Computed values

r²SCAN+rVV10 predicts that P-3m1 ZrS<sub>2</sub> (0001) on top of Pmn2<sub>1</sub> AgCd<sub>2</sub>GaS<sub>4</sub> (110) has a work per unit area to separate the interface into two free surfaces of 0.237 J m-2, a closest atomic contact across the interface of 2.85 Å and a dipole-induced potential shift at the interface of -0.147 eV.